DFT results

According to RPBE ΔSCF on r²SCAN+rVV10 geometries, a surface Ta atom (bonded to 3 N, and to Mo of the adsorbate; level with the adsorbate-free surface's top heavy atom) beside reacted MoCl5 (split into Cl2Mo (on Ta) and 3 × Cl (on Ta)) on bare θ-TaN(0001), ending in Ta (coverage = 1.12/nm2) (remark: its lab check passed, but had no case like this; the surface is metastable, as it has a lower form; other products may be lower) has a ΔBE(Ta 4f7/2) vs. the substrate peak of -1.13 eV.
According to r²SCAN ΔSCF on r²SCAN+rVV10 geometries, a Ta atom (bonded to 5 Cl, and to O of the surface) of intact adsorbed TaCl5 on ZrO₂(-111) (monoclinic, hydroxylated, bridging OH at 4.5 nm⁻²) (coverage = 0.75/nm2) (remark: not checked against measurements; a bond of the surface opens; less sure for a transition metal in a compound) has a Ta 4f7/2 XPS peak shift in binding energy, referenced to Ta with 5 bonded Cl neighbours in TaCl₅ vapour of -2.57 eV, an initial-state term of ΔE_B(Ta 4f7/2) relative to Ta attached to 5 Cl in TaCl₅ gas of -1.35 eV and an electronic relaxation part of the tantalum 4f7/2 XPS shift, referenced to Ta attached to 5 Cl in TaCl₅ vapour of -1.22 eV.